{"compound": "pristine In0.5Ga0.5As(110)", "system": "recoil ejection of As from the surface, kick 25° from the outward normal at a random open azimuth to the As atom, which has 2 As-In and 1 As-Ga bonds to the surface and is outermost, 1.46 nm² cell at 0 K, one trajectory after a recoil of 7.719 eV", "method": "r2SCAN molecular dynamics", "magnetic moment within the As's atomic spheres (at 156.65 fs) [μB]": 1.19, "magnetic moment within the As's atomic spheres (at 197.37 fs) [μB]": 1.23, "magnetic moment within the As's atomic spheres (at 252.64 fs) [μB]": 1.26}